Calculations on the (110) surface of MgHg3Te4 (space group Pmn21) (ending in HgTe over HgTe, HgTe and MgTe) with r2SCAN+rVV10 yield a mean of the two principal surface stresses (tension positive) of 0.2 N/m.